Calculations on N in an interstitial position (N_i) in cubic C (Fd-3m) (charge +1) with HSE06 hybrid DFT (remark: from a small supercell, whose images affect the defect strongly) yield a distance from N to C (the nearest C) of 1.25 Å, a stretching force constant between N and C (the nearest C) of 71.2 eV/Å², a distance from N to C (the 2nd to 3rd nearest C) of 1.39 Å and a stretching force constant between N and C (the 2nd to 3rd nearest C) of 29.3 eV/Å².